- NH₄NbO(C₂O₄)₂·4H₂O (space group #11): r2SCAN+rVV10 shifted to the HSE06 gap photon energy hν at the 1 per micron onset of direct absorption 5.27 eV, calculated optical absorption onset relative to Eg 0.08 eV, photon energy hν at the 10 per micron onset of direct absorption 6.12 eV, optical absorption coefficient for vertical transitions at a wavelength of 589 nm 0.00 per μm, ideal solar cell efficiency η (thickness L = 0.5 μm, direct absorption) 0.0 %
- FeZrSbO₆ (space group #149): r2SCAN+U shifted to the HSE06 gap photon energy hν at the 1 per micron onset of direct absorption 3.79 eV, calculated optical absorption onset relative to Eg 0.21 eV, photon energy hν at the 10 per micron onset of direct absorption 4.34 eV, optical absorption coefficient for vertical transitions at a wavelength of 589 nm 0.00 per μm, ideal solar cell efficiency η (thickness L = 0.5 μm, direct absorption) 0.5 %